Relaxed structures from a DFT study of these cases:
- C on O's site with added F near the interface of amorphous SiO2 on amorphous InGaZnO4
- C on O's site near the interface of amorphous SiO2 on amorphous InGaZnO4

They can include metastable forms and reference structures, such as a clean host or a free molecule. Learned potentials proposed many of the starting structures, and made any amorphous part.

A periodic cell (CFGa20In20O149Si35Zn20, charge +5), relaxed in HSE06:
246
Lattice="11 0 0 0 11 0 0 0 26.3236" pbc="T T T"
O 4.8 10.216 0.025
Si 9.507 10.169 0.215
O 6.782 1.797 0.354
O 1.642 7.386 0.425
O 7.864 10.023 0.494
Zn 8.833 2.136 0.59
O 4.679 3.577 0.569
O 10.08 0.614 0.678
Zn 0.347 5.814 0.658
O 2.066 10.271 0.691
Ga 6.311 0.081 0.761
O 2.136 2.387 0.802
In 5.31 5.65 0.815
O 9.404 6.147 0.902
O 10.199 9.028 1.138
O 6.272 7.647 1.154
In 8.399 7.807 1.377
In 1.021 0.779 1.642
Ga 1.148 8.654 1.754
Zn 2.845 3.714 2.143
O 9.045 3.139 2.213
O 0.96 4.61 2.156
Zn 5.147 8.854 2.421
O 6.048 10.623 2.521
O 4.343 5.335 2.635
O 3.14 8.59 2.651
Ga 10.685 3.471 2.911
O 0.378 7.359 2.915
O 0.876 10.102 3.072
O 5.888 2.638 3.204
O 0.508 1.875 3.312
O 8.243 8.424 3.348
Zn 7.791 2.369 3.416
O 3.314 0.521 3.616
Zn 3.77 6.983 3.633
Ga 5.48 4.334 3.775
O 7.038 5.322 3.793
Zn 0.855 5.73 3.844
Zn 7.623 10.173 3.787
Ga 2.527 9.874 3.917
In 5.269 0.915 4.131
O 2.928 3.418 4.132
O 8.625 0.773 4.161
O 5.317 8.051 4.289
In 10.116 8.086 4.316
Zn 7.014 7.192 4.433
O 10.438 4.322 4.563
In 10.69 0.559 4.747
O 2.498 6.135 4.799
Ga 2.692 1.803 4.957
In 8.415 4.642 5.212
O 6.416 10.659 5.318
O 8.713 6.769 5.426
O 2.788 9.012 5.525
O 10.2 9.701 5.482
O 7.292 2.911 5.556
O 4.958 4.603 5.569
O 1.592 0.556 5.687
Ga 3.091 4.622 5.729
O 0.318 6.983 5.864
O 4.342 1.716 5.95
Zn 5.198 9.199 6.028
In 7.935 0.983 6.346
Ga 2.118 7.402 6.261
Zn 10.911 3.428 6.449
O 10.006 1.674 6.46
O 1.866 3.567 6.653
Ga 5.748 3.302 6.766
Ga 9.881 6.482 6.844
O 6.33 7.876 7.041
O 9.473 4.703 7.155
O 3.416 6.159 7.175
Zn 5.422 6.191 7.232
In 2.16 10.288 7.314
Zn 10.093 9.633 7.36
O 4.354 10.134 7.62
O 8.291 10.329 7.62
O 6.316 1.633 7.678
O 6.708 4.744 7.657
Ga 4.521 1.011 7.806
O 1.779 8.284 7.914
O 4.282 3.362 8.048
Ga 7.527 8.736 8.086
O 9.317 7.734 8.161
O 2.692 1.099 8.429
Ga 2.391 2.951 8.375
O 0.321 10.633 8.387
Zn 10.301 1.377 8.5
Ga 8.146 4.163 8.699
O 8.571 2.348 8.777
O 0.526 2.927 8.963
O 0.669 5.89 8.954
In 2.64 6.744 9.066
Ga 6.866 1.698 9.5
Ga 10.192 6.872 9.577
O 4.998 0.775 9.741
O 4.29 7.823 9.735
Zn 4.804 3.996 9.847
O 9.27 5.22 9.843
O 7.023 9.136 9.809
In 4.939 9.716 9.844
Ga 10.97 4.348 9.924
Zn 0.556 9.767 10.145
O 6.662 3.481 10.188
O 2.979 3.094 10.278
O 3.718 5.569 10.567
In 2.841 1.083 10.711
O 10.091 10.956 10.743
O 10.85 8.001 10.811
O 2.337 10.021 10.864
O 6.517 6.359 11.036
O 7.37 0.964 11.119
In 8.252 10.114 11.154
Ga 4.716 7.032 11.381
O 0.684 5.031 11.537
O 9.65 2.874 11.627
Zn 2.562 4.377 11.659
C 7.508 6.342 11.761
Ga 10.507 1.256 11.992
O 8.379 7.169 11.974
O 4.861 8.93 12.037
In 7.579 2.812 12.091
O 1.291 1.704 12.184
O 3.841 0.563 12.477
F 7.667 5.167 12.466
In 0.247 7.008 12.594
Zn 10.681 4.005 12.846
O 5.62 2.732 12.926
In 2.884 9.559 12.858
O 4.587 6.481 13.14
O 7.658 9.667 13.078
O 2.158 7.341 13.339
Si 4.865 1.349 13.437
O 9.902 0.228 13.467
O 2.891 4.63 13.565
Ga 5.775 9.337 13.642
O 10.403 8.595 13.693
O 10.203 5.667 13.769
O 5.93 0.253 13.933
Si 3.212 6.219 13.92
Zn 8.509 8.136 13.944
O 1.332 10.459 14.018
O 8.234 2.271 14.12
Zn 7.877 0.358 14.175
Si 10.771 10.078 14.243
In 1.747 1.662 14.273
O 10.878 2.78 14.279
In 4.8 3.962 14.547
O 6.549 7.891 14.521
O 3.891 2.042 14.557
O 4.042 9.383 14.625
O 6.317 5.175 14.994
Si 9.48 2.683 15.109
Si 9.687 5.595 15.311
O 8.467 6.675 15.403
O 3.453 6.069 15.546
Si 6.785 6.605 15.493
O 9.119 4.148 15.674
O 10.211 10.118 15.766
O 1.658 1.952 16.235
Si 4 9.758 16.23
O 9.69 1.654 16.318
O 10.901 5.996 16.253
O 5.347 10.595 16.451
O 7.831 10.961 16.479
O 2.727 10.607 16.7
Si 9.446 0.131 16.774
O 4.335 3.931 16.777
Si 3.446 5.332 17.026
O 6.403 6.992 16.994
O 4.153 8.435 17.108
O 6.144 1.94 17.235
Si 6.448 0.339 17.314
Si 2.314 1.052 17.366
O 1.962 4.965 17.485
Si 0.486 5.622 17.706
Si 4.861 2.736 17.854
Si 5.17 7.479 17.915
O 3.652 1.71 18.031
O 4.242 6.16 18.145
O 9.857 10.839 18.279
O 0.636 7.041 18.434
O 10.511 4.618 18.502
O 1.268 0.852 18.567
O 6.5 10.779 18.818
Si 10.816 0.753 19.242
O 5.345 3.433 19.213
O 5.838 8.207 19.191
O 9.988 2.142 19.354
O 2.667 8.111 19.735
Si 10.309 3.655 19.791
Si 1.216 7.409 19.88
Si 5.922 9.69 19.881
O 4.398 10.017 20.312
O 3.161 4.101 20.384
O 0.688 3.533 20.599
Si 4.748 4.023 20.594
O 0.232 8.45 20.61
O 0.04 0.073 20.674
O 1.37 6.059 20.741
O 9.166 4.271 20.785
O 5.274 5.535 20.855
Si 3.382 8.933 20.935
Si 1.801 4.553 21.097
O 6.788 9.727 21.23
Si 0.634 9.787 21.435
O 2.234 9.767 21.703
O 5.104 3.1 21.867
O 4.126 7.813 21.872
Si 5.016 6.487 22.13
Si 8.885 4.055 22.358
O 7.613 3.119 22.595
O 6.473 6.978 22.611
O 6.161 0.887 22.68
O 1.961 4.467 22.691
Si 6.86 10.435 22.697
Si 6.167 2.47 22.902
O 10.96 9.749 22.88
O 10.228 3.487 23.046
O 8.919 8.091 23.042
O 8.445 10.675 22.972
O 8.568 5.459 23.228
O 4.339 5.551 23.3
Si 7.862 6.947 23.386
Si 9.493 9.562 23.455
Si 2.902 5.008 23.855
O 6.227 9.547 23.875
O 5.765 2.799 24.454
O 2.236 6.351 24.5
Si 10.627 3.398 24.612
O 0.795 2.312 24.877
O 2.977 3.741 24.897
O 7.531 7.004 24.998
O 2.954 9.024 24.995
O 9.719 9.719 25.037
O 3.044 0.908 25.186
O 9.18 3.061 25.319
O 10.896 4.864 25.278
In 5.872 8.374 25.426
Si 2.307 2.369 25.485
Si 2.724 7.483 25.526
In 8.705 5.17 25.582
Si 3.199 10.417 25.845
O 4.27 7.049 25.936
Si 5.958 3.104 26.026
O 6.856 4.485 26.247

A periodic cell (CFGa20In20O149Si35Zn20, charge +4, net moment 1 μB), relaxed in HSE06:
246
Lattice="11 0 0 0 11 0 0 0 26.3236" pbc="T T T"
O 6.895 4.495 -0.002
Si 9.355 10.048 0.143
O 4.737 10.227 0.106
O 7.666 9.888 0.271
O 6.745 1.828 0.384
Zn 8.893 2.097 0.443
O 9.809 0.5 0.532
O 1.588 7.419 0.492
O 4.678 3.669 0.574
Zn 0.425 5.771 0.583
Ga 6.293 0.091 0.715
O 2.168 2.408 0.737
O 2.095 10.316 0.811
In 5.375 5.726 0.859
O 9.505 6.017 0.968
O 6.508 7.467 1.147
O 10.047 8.99 1.198
In 8.513 7.61 1.657
Ga 0.996 8.692 1.808
Zn 3.038 3.773 1.941
O 9.158 3.14 2.085
In 1.906 0.906 2.173
O 1.101 4.643 2.175
O 6.059 10.756 2.504
Zn 4.654 9.336 2.639
O 4.343 5.334 2.672
Ga 10.769 3.495 2.821
O 2.858 8.399 2.807
O 0.207 7.395 3.031
O 0.791 10.159 3.143
Zn 7.905 2.29 3.183
O 6.071 2.728 3.234
O 0.55 1.939 3.406
O 3.505 10.908 3.355
O 3.209 2.524 3.51
O 8.201 8.471 3.54
Zn 3.765 6.931 3.728
Ga 5.543 4.391 3.761
Zn 0.938 5.794 3.828
Zn 7.458 10.228 3.788
O 7.011 5.5 3.857
In 5.035 1.143 4.04
Ga 2.306 9.72 4.111
O 8.591 0.778 4.175
O 5.213 8.19 4.313
O 10.421 4.384 4.485
In 10.034 8.065 4.542
In 10.652 0.508 4.639
Zn 6.916 7.322 4.627
O 2.511 6.057 4.979
Ga 2.522 2.079 5.158
In 8.442 4.767 5.162
O 6.272 10.875 5.303
O 1.675 0.479 5.505
O 4.821 4.464 5.471
O 10.422 9.703 5.623
O 7.299 3.111 5.727
O 8.676 6.829 5.67
O 2.698 8.962 5.701
O 4.186 1.7 5.961
O 0.281 6.946 6.001
Zn 5.176 9.305 5.989
In 7.862 1.123 6.279
O 1.856 3.446 6.35
Zn 10.807 3.459 6.284
Ga 3.206 4.841 6.272
O 10.011 1.686 6.378
Ga 2.007 7.42 6.424
Ga 5.754 3.518 6.791
Ga 9.929 6.448 7.108
O 6.306 8.012 7.081
O 9.38 4.67 7.171
In 2.062 10.361 7.287
O 3.265 6.338 7.433
Zn 10.057 9.729 7.459
O 4.3 10.085 7.635
O 8.248 10.464 7.579
Ga 4.508 0.923 7.685
O 6.13 1.827 7.686
O 6.469 4.957 7.845
O 3.971 3.796 7.883
Zn 5.289 6.635 7.976
O 1.643 8.426 8.088
Ga 7.532 8.861 8.102
Ga 2.336 2.936 8.347
O 9.257 7.847 8.314
O 2.732 1.141 8.37
Zn 10.226 1.484 8.386
O 0.296 10.798 8.433
O 8.473 2.372 8.694
Ga 7.992 4.2 8.673
O 0.522 3.031 8.8
O 0.34 5.972 8.759
In 2.302 6.91 9.327
Ga 6.775 1.692 9.479
O 4.446 7.635 9.613
O 5.003 0.715 9.725
Zn 4.735 4.067 9.746
Ga 10.81 4.378 9.776
Ga 9.985 6.93 9.799
O 6.987 9.252 9.821
In 4.842 9.632 9.798
O 9.118 5.165 9.854
O 6.567 3.498 10.099
Zn 0.712 9.757 10.09
O 3.044 3.078 10.223
O 3.479 5.643 10.634
In 3 1.084 10.745
O 0.363 7.834 10.713
O 2.595 9.986 10.75
O 6.59 6.516 10.944
O 10.255 10.795 10.91
O 7.475 1.006 11.032
In 8.305 10.168 11.158
O 8.666 7.364 11.324
O 0.561 5.067 11.36
Ga 4.689 6.88 11.446
O 9.812 2.792 11.501
Zn 2.361 4.272 11.567
C 7.5 7.021 11.588
In 7.757 2.873 11.938
Ga 10.677 1.213 12.072
O 4.816 8.668 12.119
O 1.447 1.764 12.194
O 3.902 0.534 12.555
In 0.384 7.011 12.64
O 5.78 2.59 12.657
Zn 10.585 4.085 12.748
F 7.403 4.7 12.88
In 2.95 9.557 12.886
O 7.635 9.62 13.049
O 4.551 5.811 13.113
O 2.328 7.174 13.304
Si 4.966 1.385 13.425
O 9.912 0.225 13.495
O 2.316 4.484 13.511
O 10.334 8.55 13.595
O 10.139 5.73 13.712
Ga 5.81 9.285 13.683
O 1.321 10.251 13.849
Si 3.108 5.864 13.93
Zn 8.504 8.094 13.948
O 5.959 0.237 13.974
O 8.261 2.27 14.077
In 5.612 4.142 14.064
Zn 7.898 0.364 14.172
In 2 2.385 14.232
O 10.881 2.834 14.171
Si 10.789 10.018 14.183
O 4.161 2.395 14.428
O 6.596 7.776 14.493
O 4.126 9.31 14.638
Si 9.516 2.669 15.053
Si 9.743 5.585 15.302
O 6.344 5.235 15.52
O 3.43 5.825 15.504
O 8.579 6.716 15.528
O 9.157 4.136 15.636
Si 6.907 6.697 15.689
O 10.246 10.034 15.719
O 9.768 1.6 16.223
O 1.814 2.034 16.164
O 0.047 5.884 16.163
Si 4.035 9.729 16.234
O 5.4 10.532 16.47
O 7.879 10.918 16.462
O 2.748 10.613 16.564
Si 9.502 0.083 16.713
O 4.378 3.799 16.903
Si 3.559 5.187 17.026
O 6.539 7.342 17.094
O 4.114 8.431 17.159
Si 6.506 0.266 17.346
Si 2.389 1.05 17.274
O 6.231 1.861 17.315
O 2.058 4.955 17.561
Si 0.577 5.598 17.674
Si 4.918 2.641 17.912
O 3.736 1.556 18.031
O 4.397 6.112 18.046
Si 5.181 7.52 17.966
O 9.902 10.808 18.222
O 1.286 0.846 18.42
O 0.648 7.054 18.35
O 10.559 4.618 18.455
O 6.543 10.67 18.837
Si 10.871 0.737 19.16
O 10.053 2.128 19.258
O 5.364 3.275 19.321
O 5.741 8.175 19.329
Si 10.329 3.639 19.734
O 2.661 8.152 19.689
Si 1.219 7.423 19.808
Si 5.905 9.677 19.961
O 3.141 4.017 20.417
O 4.385 10.041 20.384
O 0.114 0.069 20.59
O 0.67 3.55 20.605
Si 4.726 3.937 20.645
O 1.4 6.054 20.629
O 0.217 8.436 20.558
O 9.128 4.19 20.687
O 5.223 5.464 20.863
Si 3.362 8.919 20.941
Si 1.795 4.566 21.088
O 6.778 9.756 21.298
Si 0.608 9.769 21.403
O 2.196 9.714 21.723
O 4.074 7.759 21.843
O 5.052 3.053 21.951
Si 4.991 6.454 22.118
Si 8.861 3.994 22.27
O 7.6 3.04 22.525
O 6.462 6.956 22.517
O 1.926 4.598 22.689
O 6.116 0.853 22.822
O 10.873 9.778 22.816
Si 6.795 10.39 22.806
O 8.894 8.041 22.889
Si 6.159 2.446 22.951
O 10.22 3.456 22.957
O 8.555 5.409 23.072
O 8.37 10.612 23.15
O 4.341 5.548 23.325
Si 7.861 6.88 23.267
Si 9.453 9.464 23.456
Si 2.91 4.993 23.884
O 6.097 9.444 23.893
O 5.805 2.869 24.487
Si 10.599 3.413 24.53
O 2.31 6.279 24.683
O 0.741 2.309 24.824
O 2.974 3.647 24.816
O 7.591 6.914 24.884
O 9.706 9.398 25.042
O 2.98 0.848 25.149
O 2.849 9.021 25.051
O 9.133 3.127 25.22
O 10.899 4.875 25.198
Si 2.248 2.306 25.426
In 8.715 5.205 25.589
Si 2.747 7.498 25.643
In 6.121 8.398 25.588
Si 3.149 10.395 25.885
Si 5.975 3.153 26.061
O 4.302 7.176 26.092

A periodic cell (CFGa20In20O149Si35Zn20, charge +4, net moment 1 μB), relaxed in HSE06:
246
Lattice="11 0 0 0 11 0 0 0 26.3236" pbc="T T T"
Si 9.352 10.041 0.144
O 4.753 10.221 0.087
O 7.662 9.886 0.262
O 6.757 1.827 0.37
O 9.808 0.493 0.526
Zn 8.898 2.095 0.457
O 1.592 7.419 0.475
O 4.696 3.659 0.578
Zn 0.43 5.773 0.612
Ga 6.298 0.095 0.711
O 2.196 2.4 0.755
O 2.106 10.312 0.804
In 5.382 5.718 0.854
O 9.504 6.011 0.979
O 6.506 7.464 1.145
O 10.04 8.983 1.198
In 8.508 7.601 1.671
Ga 0.998 8.682 1.795
Zn 3.047 3.774 1.961
O 9.157 3.146 2.092
In 1.917 0.894 2.179
O 1.115 4.639 2.181
O 6.065 10.758 2.496
Zn 4.684 9.318 2.643
O 4.359 5.319 2.668
Ga 10.781 3.489 2.815
O 2.888 8.379 2.788
O 0.22 7.381 3.005
O 0.808 10.139 3.137
Zn 7.917 2.279 3.195
O 6.084 2.725 3.245
O 3.517 10.899 3.343
O 0.538 1.917 3.382
O 3.21 2.519 3.526
O 8.207 8.465 3.548
Zn 3.8 6.92 3.725
Ga 5.555 4.39 3.772
Zn 7.455 10.215 3.781
O 7.009 5.517 3.871
Zn 0.954 5.797 3.852
In 5.032 1.142 4.038
Ga 2.331 9.69 4.082
O 8.596 0.757 4.167
O 5.24 8.184 4.309
O 10.443 4.372 4.474
In 10.055 8.065 4.524
In 10.66 0.497 4.638
Zn 6.945 7.332 4.705
O 2.556 6.041 4.973
In 8.464 4.776 5.128
Ga 2.536 2.086 5.181
O 6.265 10.866 5.293
O 1.675 0.497 5.508
O 4.825 4.441 5.479
O 10.465 9.691 5.619
O 7.322 3.107 5.743
O 8.732 6.826 5.676
O 2.752 8.973 5.68
O 0.341 6.948 5.922
O 4.201 1.704 5.974
Zn 5.16 9.298 5.989
In 7.848 1.092 6.263
Zn 10.813 3.438 6.277
Ga 3.219 4.837 6.294
O 9.993 1.676 6.365
O 1.845 3.448 6.367
Ga 2.053 7.43 6.404
Ga 5.753 3.494 6.792
O 9.398 4.66 7.098
Ga 10.06 6.427 7.11
O 6.325 7.991 7.051
In 2.062 10.37 7.269
O 3.296 6.348 7.428
Zn 10.076 9.648 7.454
O 4.302 10.088 7.637
O 8.273 10.439 7.557
Ga 4.501 0.929 7.704
O 6.136 1.818 7.697
O 6.477 4.926 7.843
O 3.939 3.794 7.903
Zn 5.307 6.626 7.986
O 1.682 8.441 8.053
Ga 7.568 8.822 8.082
Zn 10.2 1.427 8.34
O 9.28 7.828 8.31
O 2.715 1.155 8.367
Ga 2.271 2.952 8.362
O 0.29 10.77 8.415
Ga 8.077 4.223 8.493
O 0.348 6.009 8.621
O 8.46 2.404 8.736
O 0.448 2.99 8.818
In 2.254 6.884 9.3
Ga 6.737 1.743 9.505
O 4.486 7.599 9.622
O 4.981 0.704 9.723
Zn 4.641 4.079 9.787
O 9.109 5.115 9.777
Ga 10.06 6.804 9.754
O 6.982 9.251 9.785
In 4.84 9.61 9.775
Ga 10.553 3.977 10.061
Zn 0.699 9.734 10.063
O 2.942 3.097 10.231
O 6.408 3.461 10.205
In 2.989 1.088 10.707
O 3.399 5.67 10.667
O 0.422 7.796 10.66
O 2.571 9.995 10.746
O 10.229 10.785 10.875
O 6.621 6.503 11.04
O 7.425 1.038 11.08
In 8.274 10.187 11.104
O 8.733 7.317 11.29
O 9.79 2.778 11.392
O 0.409 5.05 11.376
Ga 4.69 6.871 11.457
Zn 2.228 4.303 11.559
C 7.586 6.972 11.629
Ga 10.652 1.216 12.009
In 7.584 2.916 11.981
O 4.799 8.684 12.11
O 1.415 1.743 12.165
O 3.922 0.568 12.51
F 8.219 4.74 12.597
In 0.365 7.058 12.602
Zn 10.232 4.221 12.781
O 5.705 2.728 12.914
In 2.937 9.593 12.86
O 7.62 9.648 13.006
O 4.539 5.848 13.13
O 2.287 7.21 13.328
O 9.905 0.281 13.464
Si 4.921 1.387 13.472
O 2.354 4.471 13.515
O 10.322 8.622 13.533
Ga 5.799 9.306 13.653
O 10.244 5.864 13.828
O 1.32 10.312 13.847
Si 3.084 5.899 13.884
Zn 8.505 8.115 13.901
O 5.947 0.253 13.984
Zn 7.895 0.392 14.088
O 8.217 2.301 14.076
O 10.786 2.896 14.092
Si 10.779 10.07 14.149
In 1.848 2.352 14.189
O 4.001 2.232 14.542
In 5.163 4.042 14.51
O 6.605 7.83 14.488
O 4.109 9.353 14.62
Si 9.468 2.718 15.042
O 6.522 5.214 15.275
Si 9.759 5.658 15.365
O 3.465 5.788 15.474
O 9.172 4.192 15.645
Si 6.919 6.698 15.625
O 8.589 6.789 15.567
O 10.232 10.081 15.682
O 1.696 2.048 16.142
O 9.735 1.643 16.205
Si 4.012 9.755 16.216
O 0.041 5.927 16.261
O 5.386 10.527 16.495
O 7.871 10.931 16.469
O 2.74 10.659 16.556
Si 9.491 0.119 16.689
O 4.463 3.87 16.804
Si 3.525 5.214 17.027
O 6.449 7.236 17.044
O 4.065 8.434 17.118
Si 2.341 1.095 17.241
Si 6.505 0.277 17.336
O 6.215 1.878 17.271
O 2.051 4.888 17.549
Si 0.584 5.577 17.735
Si 4.925 2.673 17.874
Si 5.134 7.533 17.935
O 3.687 1.67 17.96
O 4.317 6.137 18.068
O 9.916 10.823 18.189
O 1.294 0.873 18.435
O 0.719 7.02 18.417
O 10.567 4.6 18.507
O 6.535 10.73 18.847
Si 10.873 0.727 19.159
O 10.043 2.11 19.293
O 5.356 3.343 19.261
O 5.74 8.217 19.261
O 2.7 8.143 19.738
Si 10.33 3.615 19.777
Si 1.272 7.396 19.875
Si 5.913 9.698 19.945
O 3.146 3.96 20.426
O 4.4 10.057 20.398
O 0.117 0.027 20.572
O 0.677 3.522 20.637
Si 4.735 3.947 20.629
O 0.257 8.397 20.617
O 9.134 4.178 20.723
O 1.459 6.024 20.687
O 5.186 5.487 20.846
Si 3.39 8.936 20.98
Si 1.815 4.52 21.122
O 6.797 9.74 21.276
Si 0.627 9.76 21.424
O 2.217 9.733 21.746
O 5.12 3.051 21.905
O 4.114 7.786 21.884
Si 5.004 6.456 22.129
Si 8.884 3.983 22.31
O 6.494 6.919 22.499
O 7.637 3.015 22.567
O 1.956 4.537 22.717
O 6.125 0.836 22.8
O 10.887 9.788 22.833
Si 6.808 10.373 22.789
Si 6.181 2.428 22.947
O 8.913 8.033 22.884
O 10.252 3.454 22.982
O 8.577 5.4 23.105
O 8.381 10.602 23.134
O 4.36 5.535 23.326
Si 7.879 6.876 23.276
Si 9.463 9.458 23.457
Si 2.932 4.984 23.901
O 6.115 9.417 23.868
O 5.792 2.847 24.474
Si 10.626 3.415 24.557
O 2.322 6.287 24.658
O 0.767 2.311 24.845
O 3 3.653 24.85
O 7.601 6.923 24.887
O 2.86 9.021 25.041
O 9.704 9.39 25.042
O 3.001 0.85 25.151
O 9.158 3.128 25.238
O 10.922 4.879 25.219
Si 2.274 2.306 25.446
In 8.729 5.207 25.594
Si 2.755 7.497 25.633
In 6.125 8.402 25.589
Si 3.161 10.392 25.881
Si 5.98 3.148 26.047
O 4.308 7.168 26.081
O 6.896 4.496 26.284

A periodic cell (CFGa20In20O149Si35Zn20, charge +3), relaxed in HSE06:
246
Lattice="11 0 0 0 11 0 0 0 26.3236" pbc="T T T"
O 6.895 4.511 0.004
Si 9.343 10.045 0.139
O 4.745 10.252 0.092
O 7.652 9.904 0.255
O 6.745 1.847 0.383
O 9.8 0.504 0.489
Zn 8.895 2.11 0.465
O 1.59 7.437 0.496
O 4.675 3.689 0.572
Zn 0.426 5.788 0.612
Ga 6.293 0.113 0.716
O 2.18 2.426 0.742
O 2.108 10.339 0.811
In 5.38 5.743 0.871
O 9.504 6.027 0.983
O 6.528 7.473 1.151
O 10.031 9.003 1.208
In 8.524 7.611 1.712
Ga 1.016 8.698 1.833
Zn 3.045 3.795 1.958
O 9.165 3.15 2.101
In 1.928 0.921 2.182
O 1.113 4.663 2.189
O 6.072 10.774 2.501
O 4.364 5.346 2.683
Zn 4.669 9.348 2.666
Ga 10.782 3.51 2.832
O 2.857 8.415 2.818
O 0.201 7.395 3.024
O 0.807 10.172 3.139
Zn 7.92 2.308 3.222
O 6.084 2.754 3.227
O 0.551 1.942 3.392
O 3.526 10.919 3.353
O 3.215 2.53 3.507
O 8.213 8.49 3.58
Zn 3.784 6.95 3.735
Ga 5.575 4.419 3.779
Zn 7.457 10.24 3.803
O 7.033 5.536 3.892
Zn 0.943 5.811 3.876
In 5.05 1.166 4.041
Ga 2.314 9.752 4.131
O 8.608 0.78 4.184
O 5.234 8.205 4.299
O 10.444 4.39 4.492
In 10.061 8.088 4.558
In 10.671 0.525 4.652
Zn 6.934 7.349 4.734
O 2.554 6.064 4.984
Ga 2.553 2.101 5.172
In 8.469 4.782 5.186
O 6.268 10.891 5.295
O 1.716 0.488 5.486
O 4.85 4.476 5.486
O 10.556 9.704 5.631
O 7.314 3.116 5.711
O 8.727 6.838 5.676
O 2.752 8.972 5.7
O 4.215 1.724 5.965
O 0.333 6.935 5.966
Zn 5.155 9.324 5.982
In 7.88 1.14 6.29
O 1.886 3.467 6.344
Zn 10.836 3.47 6.316
Ga 3.239 4.858 6.291
O 10.039 1.697 6.376
Ga 2.045 7.434 6.436
Ga 5.782 3.526 6.806
O 6.337 7.992 7.002
Ga 9.999 6.445 7.109
O 9.413 4.674 7.167
In 2.076 10.378 7.287
O 3.285 6.349 7.455
Zn 10.1 9.715 7.458
O 8.289 10.44 7.471
O 4.315 10.105 7.635
Ga 4.523 0.943 7.699
O 6.158 1.827 7.689
O 4.001 3.799 7.894
O 6.502 4.963 7.856
Zn 5.325 6.655 7.997
Ga 7.549 8.866 8.045
O 1.675 8.444 8.074
O 9.312 7.891 8.236
O 2.739 1.157 8.352
Zn 10.239 1.49 8.398
Ga 2.36 2.95 8.358
O 0.315 10.817 8.436
O 8.486 2.367 8.685
Ga 8 4.2 8.73
O 0.351 6.02 8.707
O 0.536 3.066 8.756
In 2.348 6.969 9.375
Ga 6.791 1.673 9.493
O 4.497 7.646 9.61
O 4.989 0.756 9.728
Ga 10.852 4.439 9.716
O 6.948 9.365 9.703
Zn 4.758 4.08 9.768
O 9.156 5.182 9.847
Ga 9.999 6.995 9.771
In 4.836 9.658 9.804
O 6.592 3.487 10.108
Zn 0.729 9.763 10.097
O 3.038 3.085 10.228
O 3.589 5.644 10.631
O 0.511 7.8 10.673
O 2.626 9.993 10.716
In 2.999 1.094 10.767
O 10.244 10.734 10.906
O 7.496 0.954 11.023
O 8.739 7.636 11.023
O 6.739 6.698 11.055
In 8.29 10.068 11.16
O 0.591 5.053 11.322
O 9.801 2.724 11.521
Ga 4.837 6.881 11.463
Zn 2.408 4.334 11.552
C 7.714 7.134 11.716
In 7.758 2.802 11.974
Ga 10.655 1.143 12.08
O 4.801 8.673 12.135
O 1.431 1.687 12.21
O 3.881 0.517 12.577
O 5.755 2.564 12.648
In 0.349 7.037 12.64
Zn 10.611 4.04 12.697
F 7.396 4.63 12.907
In 2.926 9.515 12.869
O 4.555 5.804 13.124
O 7.556 9.628 13.057
O 2.307 7.15 13.296
Si 4.941 1.379 13.444
O 9.872 0.159 13.489
O 2.323 4.468 13.497
Zn 8.243 7.759 13.575
O 10.146 8.453 13.565
O 10.177 5.662 13.688
Ga 5.773 9.307 13.723
O 1.215 10.036 13.775
Si 3.103 5.859 13.923
O 5.922 0.254 14.04
O 8.25 2.215 14.088
In 5.61 4.135 14.056
Zn 7.881 0.301 14.16
In 1.988 2.388 14.221
O 10.876 2.798 14.157
Si 10.676 9.887 14.152
O 4.139 2.406 14.43
O 6.446 7.799 14.593
O 4.066 9.345 14.646
Si 9.513 2.63 15.042
Si 9.706 5.562 15.26
O 8.513 6.664 15.422
O 6.278 5.229 15.544
O 3.391 5.82 15.506
O 9.154 4.1 15.618
Si 6.867 6.691 15.703
O 10.217 9.979 15.714
O 1.811 1.987 16.148
O 9.771 1.562 16.213
O 10.976 5.894 16.169
Si 4.008 9.712 16.247
O 5.359 10.532 16.501
O 7.857 10.908 16.478
O 2.711 10.563 16.628
Si 9.488 0.044 16.694
O 4.329 3.788 16.919
Si 3.525 5.185 17.024
O 4.138 8.393 17.137
O 6.573 7.264 17.165
Si 6.487 0.263 17.347
Si 2.369 1.027 17.284
O 6.208 1.859 17.321
O 2.016 4.961 17.552
Si 0.531 5.598 17.662
Si 4.889 2.631 17.913
O 3.715 1.54 18.041
Si 5.186 7.487 17.974
O 4.363 6.098 18.059
O 9.895 10.79 18.211
O 1.265 0.868 18.439
O 0.608 7.048 18.355
O 10.533 4.608 18.461
O 6.527 10.671 18.845
Si 10.843 0.727 19.154
O 10.023 2.117 19.272
O 5.341 3.263 19.324
O 5.711 8.17 19.343
Si 10.309 3.63 19.736
O 2.631 8.157 19.678
Si 1.195 7.417 19.803
Si 5.883 9.677 19.958
O 3.124 3.999 20.44
O 4.361 10.045 20.383
O 0.082 0.053 20.585
O 0.65 3.547 20.612
Si 4.712 3.929 20.646
O 1.395 6.05 20.625
O 0.195 8.419 20.57
O 9.114 4.182 20.697
O 5.205 5.459 20.855
Si 3.339 8.918 20.929
Si 1.776 4.563 21.094
O 6.753 9.762 21.3
Si 0.585 9.76 21.401
O 2.175 9.71 21.718
O 4.053 7.756 21.829
O 5.056 3.053 21.955
Si 4.975 6.455 22.105
Si 8.854 3.99 22.28
O 7.603 3.023 22.538
O 6.449 6.953 22.502
O 1.903 4.614 22.697
O 6.103 0.851 22.847
O 10.857 9.773 22.82
Si 6.779 10.386 22.81
O 8.878 8.036 22.878
Si 6.155 2.446 22.962
O 10.216 3.467 22.974
O 8.537 5.407 23.07
O 8.355 10.604 23.152
O 4.328 5.552 23.315
Si 7.843 6.877 23.26
Si 9.437 9.454 23.457
Si 2.899 5.008 23.885
O 6.085 9.427 23.887
O 5.801 2.887 24.491
Si 10.597 3.434 24.547
O 2.315 6.3 24.686
O 0.739 2.33 24.837
O 2.97 3.663 24.815
O 7.577 6.915 24.875
O 9.686 9.371 25.042
O 2.979 0.867 25.143
O 2.852 9.037 25.053
O 9.135 3.15 25.241
O 10.9 4.898 25.209
Si 2.25 2.323 25.433
In 8.714 5.228 25.603
In 6.134 8.415 25.604
Si 2.752 7.516 25.651
Si 3.155 10.415 25.884
Si 5.974 3.172 26.066
O 4.304 7.194 26.105
